Computed values

HfTa2Si6 (C222), neutral N interstitial, 36-atom cell; r²SCAN; density of states within about 0.4 eV of the Fermi level: 0.257 states/eV per atom
Li₂SrPbN₂ (Fmmm); vdW-DF-C09; density of states within about 0.4 eV of the Fermi level: 0.159 states/eV per atom
Mg₁₄AgSb (P6̄m2), neutral Mg self-interstitial, 32-atom supercell; r²SCAN; density of states within about 0.4 eV of the Fermi level: 0.348 states/eV per atom
TaWS3Se (P3m1), Sb substituting for Ta, 1 in 4; PBE+D3(BJ); density of states within about 0.4 eV of the Fermi level: 0.241 states/eV per atom